Calculated properties

| compound | space group | system | functional | remark | result |
|---|---|---|---|---|---|
| clean m-ZrO2(001) | - | C atom (in C5H7O2; bonded to 3 H and C; one of 2 alike) of reacted acetylacetone (enol) (split into C5H7O2 (on Zr) and H (on O)), at a coverage of 0.93/nm² | PBEsol ΔSCF on r2SCAN+rVV10 geometries | not checked against measurements; the surface is metastable, as it has a lower form; other products may be lower | core-level shift of C 1s with respect to the C bonded to 3 H and C in gaseous acetylacetone, averaged over 2 such atoms -0.29 eV |
| TiTaN2 | I41/amd | O trapped at a vacancy of N | PBEsol on rescaled r2SCAN geometries | not checked against measurements; the real crystal is probably full of vacancies, unlike this ideal one | log₁₀(N_vac/N_host) for a trapped O fraction of 0.5 at T = 100 °C -70.7; log₁₀(N_vac/N_host) for a trapped O fraction of 0.5 at T = 400 °C -39.5; log₁₀(N_vac/N_host) for a trapped O fraction of 0.5 at T = 800 °C -25.1 |